GFN1-xTB (tight binding) gives a neutral missing Si atom (site 5 of 6) in ordered Ge$_{0.4}$Si$_{0.6}$ in Imm2 (simulation box of 30 atoms) a computed HOMO-LUMO gap of 0.000 eV. PBE+D3(BJ) predicts that a Ta atom occupying a W lattice site (site 3 of 3) in ordered WS$_{1.5}$Se$_{0.5}$ in P$\bar{6}$m2 (with 25% tantalum) has a computed HOMO-LUMO gap of 0.000 eV.